compound, symmetry, case, method, electronic density of states near the Fermi level (within about 0.4 eV) [states/eV per atom]
La2CuZn4Al3, P-4m2, "neutral zinc vacancy defect (site 2 of 3), 30-atom cell", SG4, 0.560